Crystal & Space group & Case & Method & Remark & Result \\
\hline
hydroxylated monoclinic HfO2(001), with 7.6 bridging OH per nm², then modified (added HF: 0.9 per nm²) & - & recoil ejection of HfF from the surface, E$_{recoil}$ = 18.02 eV applied to HfF as a whole along the outward surface normal, 6 Hf-O surface bonds, Hf 1.90 Å below the topmost atom, 1.06 nm² cell, 0 K, single trajectory, desorbing fragment = kicked atoms and any ligands dragged along, minus those lost & r2SCAN molecular dynamics & may be off, as the trajectory didn't conserve energy well & rise of the departing fragment (at 276.21 fs) 6.52 Å \\
h-BN & P63/mmc & Al on B's site next to B on N's site, at the measured lattice, charge -1, spin 1/2, about Cs symmetry & r2SCAN on HSE06 geometries & - & net spin on all the Al atoms 0.12 electrons; net spin on all the B atoms 0.67 electrons; net spin on all the N atoms 0.20 electrons \\
reaction Ni(CH2CHCH2)(Cp)* + H* → Ni(Cp)* + CH3CHCH2* on Al-terminated Ni2Al3(10-11) & - & - & optB88-vdW//rev-vdW-DF2 & this method puts whole depositions too far uphill & reaction energy (each species adsorbed separately) -3.40 eV \\
anatase TiO$_{2}$ (100) (bulk I41/amd, free-standing slab, 8 cation layers) & - & 2×1 cell, 2 × (3 O replaced by 2 N) on each face per 72 Å² cell & PBEsol on r2SCAN+rVV10 geometries & not checked against measurements; these methods wrongly put other TiO2 phases below rutile & energy relative to the bulk rutile (P42/mnm) phase and free NH3 and H2O at 0 K 688.7 meV per cation; energy of the crystal that it was cut from relative to the bulk rutile (P42/mnm) phase -63.4 meV per cation \\
CHNH/RuAl(110) with mixed Al/Ru termination & - & - & optB88-vdW//rev-vdW-DF2 & the same calculation in rev-vdW-DF2 missed its lab check & formation energy (against CH4(g), NH3(g) and H2(g)) 0.62 eV \\
AlN & F$\bar{4}$3m & under uniaxial tension along [111], all other stress components relaxed & r2SCAN & - & transverse strain (along [1-10], at 1% tensile strain) -0.1 %; transverse strain (along [1-10], at 2.5% tensile strain) -0.3 %; transverse strain (along [1-10], at 5% tensile strain) -0.6 %; transverse strain (along [1-10], at 7.5% tensile strain) -0.7 %; transverse strain (along [1-10], at 10% tensile strain) -0.9 %; transverse strain (along [1-10], at 12.5% tensile strain) -0.9 % \\
the aqueous conversion of [Fe(C4H5NO4)(H2O)3]⁺ (distorted octahedral, sextet, ligand bound by 1 amine N and 2 carboxyl O) to [Fe(C4H5NO4)(H2O)3]⁺ (octahedral, sextet, ligand bound by 1 amine N and 2 carboxyl O) & - & ligand, in any protonation state: iminodiacetate & r2SCAN-D4/SMD//B3LYP-D4 with no outer waters & not checked against measurements & standard Gibbs energy change at 25 °C 1.6 kJ/mol \\
alpha-Al2O3 & R-3c & Au on Al's site, net spin 0 μB at charge +2 and 1 μB at charge +1 & r2SCAN & the carrier changes its orbital on the way; such barriers missed their lab check, and real ones can be far lower & classical capture barrier from the configuration-coordinate curves (hole capture at charge +1) 0.00 eV; Marcus capture barrier (hole capture at charge +1) 0.00 eV \\
hexagonal GaN & - & Li$_\text{Ga}$–B$_\text{Ga}$ center, charge -1, spin 1/2, about C1 symmetry, nucleus: Ga with 4 N at 1.94 to 2.00 Å, 3.27 Å from the atom with the most spin & DD-PBE0 on HSE06 geometries & - & net spin on the atom (in its Voronoi cell) -0.002 electrons \\
elementary step SiH$_{4}$* → SiH$_{3}$* + H* on the Si termination of tetragonal WSi$_{2}$(112) at 14.5 nm⁻² O precoverage & - & supercell area of 1.24 nm² & RPBE//rev-vdW-DF2 & the layer has a lower arrangement that the search missed; the barrier may be too high, as the path starts above the reactants' lowest state; the surface itself rearranges; the layer rearranges into a higher form than its reference, and a lower one may exist; may include a further rebuilding of the surface & energy of the transition state relative to the gas-phase reactant 2.64 eV \\
reaction Co(iPr-dad)2(g) + 2 SiH3CH3(g) → CoSi2(s) + 2 CH3CCH(g) + 4 C2H4(g) + 4 HCN(g) + 8 H2(g) & - & iPr-dad: 1,4-diisopropyl-1,4-diazabutadiene & rev-vdW-DF2 & this method missed its lab check, putting depositions too far uphill & electronic reaction energy 13.62 eV; reaction free energy with each gas at 1 bar (200 °C) 1.28 eV; reaction free energy with each gas at 1 bar (300 °C) -0.88 eV; reaction free energy with each gas at 1 bar (400 °C) -3.06 eV \\
silicon dangling bond with three oxygen back bonds near the interface between SiO$_{2}$ and Si(001) (model 4) & - & 3.3 Å into the amorphous SiO2 from interface 1, total charge 0, reaction: Si• + H2O → Si-OH + H & LC-ωPBE + transition-state theory with a kT/h prefactor & one path at one site in one model; the bonds that change differ from those named; a higher saddle may be missing; only one step of a longer route, starting from an intermediate; not checked against measurements & log10 of the zero-point-corrected reverse rate per second (at 125 °C) 0.1; log10 of the zero-point-corrected reverse rate per second (at 400 °C) 5.6 \\
TiB$_{2}$ & P6/mmm & (10$\bar{1}$0) face, AlB$_{2}$ prototype, asymmetric slab 15.7 Å thick, relaxed (1×1) cell, interplanar gap at the cut 0.87 Å, B and Ti terminations, Ti site 2.50 Å beneath the outermost atom of the Ti-terminated surface & r2SCAN & r2SCAN probably overstates the clean faces' magnetism & outward displacement from the bulk site 0.01 Å; lateral displacement from the bulk site 0.00 Å; Bader charge 1.51 e; shortest Ti-B distance 2.38 Å \\
ZnTe & F-43m & vacancy on Zn's site, charge -2, no free-carrier scattering, 1e20 defects/cm³ & HSE06 (partly with r2SCAN force constants) + T-matrix and Boltzmann transport & the same calculation in r2SCAN missed its lab check on dopants that give free carriers; the defect's scattering is probably a little low; a lower structure may have been missed; this charge state may not be the stable one & lattice thermal conductivity at 300 K (free paths limited by boundaries to 20 nm) 2.17 W/(m K); lattice thermal conductivity at 300 K (free paths limited by boundaries to 100 nm) 3.84 W/(m K); lattice thermal conductivity at 300 K (free paths limited by boundaries to 1000 nm) 6.65 W/(m K) \\
uncovered (110) face of molybdenum & - & gain peak (mostly the antisymmetric deformation of CH3 bonded to Al) in the infrared difference spectrum (after less before, reacting groups only, field normal to the surface, 20 cm-1 line width) of the step AlMe3 → AlMe2* + Me*, 1.1 nm² surface cell & r2SCAN+rVV10 & such values missed their lab check in r2SCAN+rVV10; the product may have lower forms & harmonic wavenumber 1425 cm-1 \\
amorphous 2:3:1 indium-gallium-zinc oxide & - & Ga atom (bonded to 4 O at 1.80 to 1.90 Å), quenched structure 5, no defects & HSE06 on r2SCAN geometries & such values missed their lab check; a learned potential made the glass & quadrupole coupling C_Q of ⁷¹Ga -15.9 MHz \\